We ran r²SCAN on IrNiPdRuYZn in P3m1, #156 and found that its calculated density is 10.74 g cm⁻³, its formation energy with respect to competing phases is 104 meV atom⁻¹, its atomisation energy per atom is 5.07 eV atom⁻¹ and its DOS at E_F is 0.72 per eV per atom.
When HMnNiO6Te in P21, #4 is calculated with r2SCAN+U, the calculated density is 5.68 g cm⁻³.
When tetragonal MnCuAs in P4/nmm is calculated with r2SCAN+rVV10, the incompressibility is 88 GPa.
We ran r2SCAN+rVV10 on HfInTe5Y in Pm, #6 and found that its calculated density is 6.35 g cm⁻³, its atomisation energy per atom is 4.22 eV atom⁻¹ and its DOS at E_F is 0.175 per eV per atom.
We ran r²SCAN on Co8In5Rh2Ti5 in I4/m, #87 and found that its magnetovolume expansion is 3.03 % and its magnetic deformation parameter (Σ_M) is 0.62 %.
When CsGe2K2LiSi2 in P212121, #19 is calculated with r²SCAN, the calculated density is 2.81 g cm⁻³, the formation energy with respect to competing phases is 5 meV atom⁻¹ and the atomisation energy per atom is 2.89 eV atom⁻¹.
When FeTiW6 in R-3m, #166 is calculated with r²SCAN, the calculated density is 16.27 g cm⁻³, the formation energy with respect to competing phases is 108 meV atom⁻¹, the atomisation energy per atom is 7.12 eV atom⁻¹ and the DOS at E_F is 0.46 per eV per atom.
When Ba3S2Te in Pnma, #62 (compare: mixture) is calculated with PBEsol, the E_g (PBEsol) is 1.48 eV.
We ran r²SCAN on K2Se3Sn2 in P213, #198 and found that its percentage of the positive CTE contribution offset by negative-Grüneisen modes at room temperature (r2SCAN) is 0.00 %.
When In2SnTe in I-42d is calculated with r2SCAN+rVV10, the calculated density is 5.49 g cm⁻³, the formation energy with respect to competing phases is 19 meV atom⁻¹ and the atomisation energy per atom is 2.99 eV atom⁻¹.
We ran the RPA on the volume (on r2SCAN's orbitals) on Ir5Os2Re2Ru3 in Pm, #6 and found that its V_0 (RPA) is 14.05 Å^3/atom.
We ran r2SCAN+rVV10 on HfO6Sn2 in Pmn21, #31 and found that its heat of formation is -2.57 eV atom⁻¹.
We ran r²SCAN on Fe7Nb2Ti3 in P-3m1, #164 and found that its volume is 13.8 Å^3/atom.
We ran r2SCAN+rVV10 on In2P2TeZn in P-3m1, #164 and found that its calculated density is 5.08 g cm⁻³, its formation energy with respect to competing phases is 90 meV atom⁻¹ and its atomisation energy per atom is 3.08 eV atom⁻¹.
When As3CoCr2V in C2/m, #12 is calculated with r2SCAN+rVV10, the calculated density is 6.84 g cm⁻³, the formation energy with respect to competing phases is 97 meV atom⁻¹, the atomisation energy per atom is 4.14 eV atom⁻¹ and the DOS at E_F is 0.55 per eV per atom.
When BaCu3O5Sb in P4/nmm, #129 is calculated with r²SCAN, the net magnetization is 0.00 Bohr magnetons per atom.